First-principles data

e + GeH2(C2H4) → H + GeH(C2H4)+ + 2e (dissociative ionization, gas phase) / CCSD(T)//ωB97X-D3(BJ) (remark: not checked against measurements) / thermochemical threshold at 0 K 9.84 eV
polar dissociation of an isolated GeCl2(C2H4) molecule to GeCl2⁻ and C2H4⁺ by electron impact / r2SCAN-D4//ωB97X-D3(BJ) (remark: not checked against measurements) / thermochemical threshold at 0 K 8.94 eV
gas-phase dissociative ionization e⁻ + SiCl3(OtBu) → SiCl3 + OtBu⁺ (rearranged) + 2 e⁻ / B2GP-PLYP-D3(BJ)//ωB97X-D3(BJ) (remark: not checked against measurements) / thermochemical threshold at 0 K 10.94 eV
the gas-phase dissociative electron attachment e⁻ + C3F6 → CF3CCF2 + F⁻, parent molecule: hexafluoropropene / ωB97M-V//ωB97X-D3(BJ) (remark: not checked against measurements) / thermochemical threshold at 0 K 1.83 eV